{"formula": "WO(SO4)2", "sg": "P21/c", "xc": "r²SCAN", "bulk modulus [GPa]": 8}
{"formula": "Sb2SiSe4", "sg": "R-3m, no. 166", "xc": "HSE06", "calculated least direct gap [eV]": 0.18, "calculated band gap with spin-orbit coupling [eV]": 0.09}